{"compound": "HfW (100)", "space_group": "Cmmm, #65", "system": "t_film = 10.0 Å", "method": "r²SCAN", "remark": "doubtful: it includes the strain energy of another functional's geometry", "surface energy per unit area [J/m2]": 2.44}
{"compound": "SnTe₂ (001)", "space_group": "Pa3̄, #205", "system": "t_film = 14.9 Å", "method": "r²SCAN", "remark": "doubtful: it includes the strain energy of another functional's geometry", "surface energy per unit area [J/m2]": 0.07}
{"compound": "Au₂In₂SnSb", "space_group": "Pmm2, #25", "system": "Ag atom occupying an In lattice site (site 1 of 4), 1 out of 8", "method": "PBEsol", "unit-cell edge length a [Å]": 4.634, "unit cell dimension b [Å]": 4.695, "lattice parameter c [Å]": 13.23, "average nearest-neighbor distance at the 10-coordinate dopant site [Å]": 3.100, "relative change in volume per atom [%]": -1.441}
{"compound": "MnCoPdNi", "space_group": "Pmm2, #25", "method": "PBEsol", "wavenumber of the lowest-lying optical phonon at the Brillouin zone centre (negative if imaginary) [cm^-1]": 133.7}